Within r2SCAN+rVV10, amorphous ITO (Sn:In = 56:44) (remark: a learned potential made the glass) is found to have a cv (harmonic, 100 K) of 0.157 kJ/(kg K), a cv (harmonic, 150 K) of 0.233 kJ/(kg K), a cv (harmonic, 200 K) of 0.291 kJ/(kg K), a cv (harmonic, 250 K) of 0.335 kJ/(kg K), a cv (harmonic, 300 K) of 0.366 kJ/(kg K) and a cv (harmonic, 400 K) of 0.406 kJ/(kg K).